SrCoCu2O4 (space group P4/mmm)
functional: HSE06
remark: doubtful: the cells may be in different spin or electronic states, so their differences needn't come from the stated change
density of states within about 0.2 eV of the Fermi level: 0.179 states/eV per atom
spin polarisation near the Fermi level: 36.61 %
largest spin moment on one atom: 2.031 μB

KNa4I5 (space group R-3m)
functional: PET-MAD-S 1.6 (machine-learned potential)
bulk modulus: 17 GPa

PtNiB2 (space group Pmn21)
functional: HSE06
density of states within about 0.2 eV of the Fermi level: 0.239 states/eV per atom

Ca5Se4Te (space group I4/m), under biaxial strain of -2% in the (001) plane
functional: r²SCAN
energy relative to the unstrained cell: 9.035 meV/atom
mean in-plane stress, positive in tension: -2.781 GPa

NiIn2SnBi (space group P3m1)
functional: revTPSS
remark: doubtful: it includes the strain energy of another functional's geometry
energy of formation: 0.04 eV per atom

PSF3 (space group Pmn21)
functional: r2SCAN+D4
hole mass (harmonic mean over directions): 2.060 m_e

CoN (space group F-43m), at 9 GPa
functional: vdW-DF
volume: 9.7 Å³ per atom

CuSbS (space group C2/m), external pressure of 3 GPa
functional: GGA-PBEsol
density: 6.394 g/cm³
mean distance to the nearest neighbour: 2.482 Å
mean distance from the Cu site to its 7 nearest neighbours: 2.442 Å

Rb2AgRhH6 (space group P-3m1), -1.5% biaxial strain in the (0001) plane
functional: PBEsol+DMFT
largest lasting moment of a d shell in the paramagnet: 0.000 μB
largest instantaneous moment of a d shell: 1.070 μB

InGaS2 (space group Pmn21)
functional: HSE06
calculated smallest direct gap: 2.837 eV

VPd2Pt (space group P4/mmm)
functional: SCAN
net moment: 0.34 μB per atom

PtNi5 (space group P-6m2), on the lattice of CoNi5
functional: WC
net moment: 0.57 μB per atom